Simulation summary

According to DFT-HSE06, sodium tetrathioarsenate (I-42m, No. 121) (on the lattice of Ag3AsS4) has a calculated band gap of 3.65 eV. According to vdW-DF-cx, Sr<sub>2</sub>RhAl (R3m, No. 160) (remark: doubtful: it includes the strain energy of another functional's geometry) has a formation energy of -0.43 eV/atom. At the DFT-HSE06 level, CaSb (P6<sub>3</sub>/mmc, No. 194) shows a volume of 32.6 Å³/atom. According to DFT-r2SCAN, Co2Mn2Y (I4/mmm, no. 139) (remark: not the ground state; doubtful: it includes the strain energy of another functional's geometry) has a formation energy of 0.10 eV/atom. At the AM05 level, lithium rubidium molybdate (P6<sub>3</sub>, No. 173) (remark: doubtful) shows a mean electron effective mass of 5.07 m_e. Measurements on CrCl3 (hexagonal) find an ordered moment of 2.7 μB (for Cr, neutron diffraction). According to WC, chromic chloride (Pm-3m, No. 221) (remark: not the ground state) has a density of states within about 0.2 eV of the Fermi level of 1.145 states/eV per atom, a mean Fermi velocity of 1.452 10⁵ m/s, a spin polarisation near the Fermi level of 99.65 % and a largest spin moment on one atom of 2.671 μB. At the DFT-PBEsol level, ordered In<sub>0.375</sub>Ga<sub>0.625</sub>As (R3m, No. 160) (at 4 GPa) shows a volume of 23.4 Å³/atom. At the DFT-r2SCAN level, K<sub>2</sub>BaMnV<sub>2</sub>O<sub>8</sub> (P-3m1, No. 164) (+2% biaxial strain in the (11-20) plane, other dimensions held) (remark: doubtful) shows a hole mass (harmonic mean over directions) of 8.191 m_e. At the MACE-MPA-0 (machine-learned potential) level, Zn<sub>2</sub>PbSe<sub>4</sub> (I-4, No. 82) shows a formation energy of -0.42 eV/atom. At the r2SCAN+D3(BJ) level, indium selenobromide (P3m1, No. 156) shows a volume of 28.3 Å³/atom. At the PBEsol+DMFT level, Cr<sub>3</sub>Ge (Fm-3m, No. 225) (+1% biaxial strain in the (111) plane) shows a largest lasting moment of a d shell in the paramagnet of 0.669 μB, a largest instantaneous moment of a d shell of 2.131 μB and a mass enhancement of the quasiparticles of 1.645. At the AM05 level, Lu<sub>2</sub>InSi<sub>2</sub> (Immm, No. 71) (remark: doubtful: it includes the strain energy of another functional's geometry) shows a formation energy of -0.65 eV/atom. According to mTASK, Fe<sub>3</sub>Co<sub>5</sub>Pd<sub>2</sub> (P3m1, No. 156) has a density of states within about 0.2 eV of the Fermi level of 0.836 states/eV per atom, a spin polarisation near the Fermi level of -70.07 % and a largest spin moment on one atom of 3.130 μB. According to rVV10, La4Al3Ga (C2/m) (remark: doubtful: it includes the strain energy of another functional's geometry) has a formation energy of -0.42 eV/atom. At the SCAN level, LaFeSi<sub>3</sub> (I4mm, No. 107) (remark: doubtful: it includes the strain energy of another functional's geometry) shows a formation energy of -0.50 eV/atom. According to DFT-r2SCAN, K<sub>2</sub>CdCl<sub>4</sub> (C2/m, No. 12) has an elastic Debye temperature of 215.5 K. At the DFT-r2SCAN level, Ta<sub>3</sub>W<sub>13</sub> (Amm2, No. 38) (at 5 GPa) shows a lattice constant a of 6.348 Å, a lattice constant b of 8.984 Å, a lattice constant c of 8.991 Å, a density of 18.99 g/cm³, a mean distance to the nearest neighbour of 2.736 Å and a shortest distance from Ta to its first shell of neighbours of 2.746 Å. According to HLE17, CrPt6Mn (P4/mmm) has a net magnetic moment of 1.10 μB/atom. At the DFT (LDA) level, L10 VIr (P4/mmm, No. 123) shows a density of states within about 0.2 eV of the Fermi level of 1.093 states/eV per atom and a mean Fermi velocity of 4.490 10⁵ m/s. At the DFT-r2SCAN level, UBi2O6 (P-3m1) (+3% biaxial strain in the (0001) plane) shows a static dielectric constant of 51.1. At the DFT-r2SCAN level, Ru<sub>3</sub>Cu<sub>2</sub>Co<sub>7</sub> (P3m1, No. 156) (remark: doubtful: it includes the strain energy of another functional's geometry) shows a formation energy of 0.17 eV/atom. According to r2SCAN+rVV10, ordered GeS<sub>0.4</sub>Se<sub>1.6</sub> (C2/m, No. 12) has a density of 5.230 g/cm³, a mean distance to the nearest neighbour of 2.494 Å, a lattice constant a of 13.74 Å, a lattice constant b of 3.565 Å, a lattice constant c of 13.73 Å and a β of the conventional cell of 90.51 °. At the PET-OMat-S (machine-learned potential) level, cobalt arsenide sulfide (P2<sub>1</sub>3, No. 198) shows an energy relative to the Pca21 structure of 6.47 meV/atom. According to r2SCAN+D3(BJ), ordered Hf<sub>0.5</sub>Zr<sub>0.5</sub>Se<sub>1.75</sub>Te<sub>0.25</sub> (Cm, No. 8) (at 1.5 GPa) (remark: doubtful: the gap is so narrow that the bands may be crossed or inverted) has a calculated smallest direct gap of 0.053 eV. At the SevenNet-0 (machine-learned potential) level, LaAu<sub>5</sub> (F-43m, No. 216) (remark: without LO-TO splitting) shows a highest zone-center phonon frequency of 182 cm-1. According to DFT-r2SCAN, Lu<sub>6</sub>Zn<sub>4</sub>CdSi (Cmmm, No. 65) has an elastic Debye temperature of 256.0 K. At the DFT (LDA) level, GeSi<sub>13</sub> (Cm, No. 8) (+1.6% uniaxial strain along [010]) shows a hole mass (harmonic mean over directions) of 0.219 m_e. According to DFT (LDA), RhCu<sub>7</sub> (P-6m2, No. 187) (at 10 GPa) has a density of states within about 0.2 eV of the Fermi level of 0.384 states/eV per atom. According to DFT-PBEsol, InGa<sub>2</sub>BSb<sub>4</sub> (R3m, No. 160) has an elastic Debye temperature of 248.7 K. At the WC level, Cr2Ru3Sn (P4/mmm) shows a density of states within about 0.2 eV of the Fermi level of 1.163 states/eV per atom, a spin polarisation near the Fermi level of 11.66 % and a largest spin moment on one atom of 0.937 μB. At the DFT-r2SCAN level, Ti<sub>4</sub>CdC<sub>2</sub>As (P-6m2, No. 187) shows a density of 5.899 g/cm³, a mean distance to the nearest neighbour of 2.311 Å, a lattice constant a of 3.145 Å, a lattice constant c of 13.24 Å and a mean distance from the Ti site to its 3 nearest neighbours of 2.139 Å. At the DFT-HSE06 level, ScBN<sub>2</sub> (P3m1, No. 156) shows a calculated band gap of 3.11 eV.